Simulation summary

## Pd2PbO4 (No. 88)
r2SCAN results
modulus of rigidity (G): 52 GPa
modulus of elasticity in tension: 138 GPa

## brannerite-type magnesium metavanadate (No. 12)
derived from HSE06, and from the study of self-trapping (r2SCAN+rVV10, with the carrier's self-interaction removed), with any spin-orbit correction results
computed Eg (incl. any SOC shift) − STH level depth: 2.24 eV

## HfTe3 (P21/m)
r2SCAN+D4 results
V/N: 30 Å3/atom

## Ni16Ti7SbO32 (P-43m)
PBEsol results
density: 5.55 g cm⁻³
energy above the convex hull of competing phases: 175 meV per atom